Simulation summary

Ba2CuO3 (Immm), Se substituting for O (next to 1 Cu), 1 in 15 by r²SCAN → lattice constant a 3.821 Å, lattice constant b 4.357 Å, lattice constant c 13.11 Å, mean distance from the doped site to its nearest neighbour 2.236 Å, change in volume per atom 6.862 %
YSeO3F (P2_1/c), P at the O position (P(O)) (3-fold site), on 1 of 12 sublattice sites by HSE → lattice constant a 6.571 Å, lattice constant b 8.570 Å, lattice constant c 7.437 Å, mean distance from the doped site to its nearest neighbour 2.187 Å, change in volume per atom 22.49 %